r2SCAN+rVV10 predicts that oxygen vacancy (V_O) close to the interface between amorphous SiO2 and amorphous InGaZnO4 (model 2) (2.1 Å into the amorphous InGaZnO4 from interface 2, total charge 0, reaction: the O vacancy + H2 → 2 H on its cations) (remark: one path at one site in one model; the H2 is bound to the site; not checked against measurements) has a final-state energy relative to the isolated neutral site and gas-phase H2 of -0.04 eV.
HISS gives near-interface oxygen vacancy in a-HfO2/a-SiO2 (2.0 Å into the amorphous HfO2 from interface 1, total charge 0, reaction: among the atoms of the O vacancy + H2, a step that breaks Hf-H, Hf-O, Hf-H, Hf-O, Hf-O and Hf-H and forms Hf-O, Hf-H, Hf-O, Hf-O, Hf-O, Hf-O, Hf-H, Hf-H and O-Si) (remark: one path at one site in one model; may include a change elsewhere in the stack; not checked against measurements) a final-state energy relative to the isolated neutral site and gas-phase H2 of -0.92 eV.